Q: What does DFT-PBEsol give for orthorhombic AuHfNTi(001) [Cmcm, no. 63] (thickness t = 6.4 Å)?
A: The electron work function is 4.00 eV.

Task: estimate the BEEF-vdW result for a free-standing 2D crystal of monoclinic NiSe₆Ta₂ [C2/m, no. 12] (2 monolayers).
Answer: electron work function 5.39 eV

Task: estimate the HSEsol result for a (0001) slab of MoV₄ (~9 Å thick ({111} of the parent cubic lattice), outermost V replaced by Ta).
Answer: electron work function 3.31 eV

Task: estimate the r²SCAN+SOC result for the (10-10) surface of LaPd2Ga [R-3m] (7.6 Å film).
Answer: electron work function 3.22 eV

Task: estimate the DFT-r2SCAN result for the (110) surface of V2MoPd [P4/mmm] (4.3 Å film).
Answer: electron work function 4.39 eV

Q: What does DFT-r2SCAN give for monoclinic CoS₃V(100) [P2₁/m, no. 11] (thickness t = 11.6 Å)?
A: The electron work function is 5.81 eV.

Task: estimate the HSEsol result for the (001) surface of CaNiIn2 [Cmcm] (7.5 Å film).
Answer: electron work function 3.94 eV

Task: estimate the r²SCAN+rVV10 result for cubic GaMgNiRu(110) [F4̄3m, no. 216] (thickness t = 10.5 Å).
Answer: electron work function 4.40 eV

Task: estimate the HSE12s result for tetragonal CoNi₂Pd(110) [P4/mmm, no. 123] (thickness t = 7.3 Å) (remark: doubtful: the cells may be in different spin or electronic states, so their differences needn't come from the stated change).
Answer: electron work function 4.24 eV

Q: What does PBEsol+SOC give for orthorhombic Co₂LaY(010) [Amm2, no. 38] (thickness t = 4.0 Å) (remark: doubtful)?
A: The electron work function is 2.86 eV.

Task: estimate the HISS result for a (001) film of Ir2NiGe4 (about 11 Å thick (on the ordered crystal's own axes), with Ru for the outermost Ir).
Answer: electron work function 4.31 eV

Task: estimate the DFT-r2SCAN result for monoclinic Mo₆Ta₂W(100) [C2/m, no. 12] (thickness t = 12.2 Å).
Answer: electron work function 3.93 eV

Task: estimate the r²SCAN+D3(BJ) result for the (001) surface of LaZrCu [Cmcm] (12.3 Å film).
Answer: electron work function 3.46 eV

Q: What does DFT-r2SCAN give for tetragonal AgZnZr₄(110) [P4/mmm, no. 123] (thickness t = 6.9 Å)?
A: The electron work function is 4.01 eV.

Task: estimate the MS2 result for tetragonal GeRuSi(100) [P4/nmm, no. 129] (thickness t = 10.2 Å).
Answer: electron work function 4.84 eV

Q: What does mBEEF give for tetragonal Ge₂Pt₇Zr(100) [I4/mmm, no. 139] (thickness t = 6.0 Å)?
A: The electron work function is 5.08 eV.